HSE gives NiK2F5 [P4/mmm] a volume per atom of 16.7 Å³/atom.
r²SCAN predicts that Bi5Mn2Ba2K [Ama2] has a density ρ of 7.09 g/cm³, a formation energy ΔEcp relative to the most competing phases of 13 meV atom⁻¹, a cohesive energy (E_coh) of 2.89 eV/atom and an electronic DOS g(EF) of 0.11 per eV per atom.
r2SCAN+D4 predicts that Zr3Te4F4 [P3m1] has a density ρ of 5.35 g/cm³ and a formation energy ΔEcp relative to the most competing phases of 378 meV atom⁻¹.
r2SCAN+rVV10 gives Mg8O9H2 [R-3m] a net spin moment of 0.00 Bohr magnetons per atom.
DD-r2SCANH gives NaH2BCO5 [P21] a calculated energy band gap of 10.72 eV.
r²SCAN predicts that ArCsZnCl3 [Cc] has a volume per atom of 31.5 Å³/atom.
GGA-PBE predicts that NaCuMnS2 [P2/m] has a density ρ of 3.77 g/cm³, a formation energy ΔEcp relative to the most competing phases of -20 meV atom⁻¹ and a cohesive energy (E_coh) of 3.64 eV/atom.
GGA-PBE gives HfBaF6 [Cmme] a ΔEf of -3.85 eV/atom.
r²SCAN predicts that AgLuCs2C6 [Imm2] has a density ρ of 3.30 g/cm³ and a cohesive energy (E_coh) of 5.12 eV/atom.
r²SCAN gives KSn2Cl5 [I4/mcm] a density ρ of 3.33 g/cm³, a formation energy ΔEcp relative to the most competing phases of -9 meV atom⁻¹ and a cohesive energy (E_coh) of 3.18 eV/atom.
r²SCAN gives CoCrSiP [P2_1] (spin-restricted) a shear modulus of elasticity of 113 GPa and a modulus of elasticity of 283 GPa.
r2SCAN+U predicts that RuFeRa2O6 [R3m] has a volume per atom of 13.5 Å³/atom.
r²SCAN gives NbTcO4 [I41md] a calculated energy band gap of 0.99 eV.
r²SCAN predicts that BiMg3N [Pm-3m] has a r2SCAN high-frequency relative permittivity of 11.93.
r2SCAN+rVV10 predicts that PdAg2Br4 [P2_1/c] has a density ρ of 6.19 g/cm³, a formation energy ΔEcp relative to the most competing phases of 19 meV atom⁻¹ and a cohesive energy (E_coh) of 2.79 eV/atom.
r2SCAN+rVV10 gives NbTlF6 [R-3] a net spin moment of 0.00 Bohr magnetons per atom.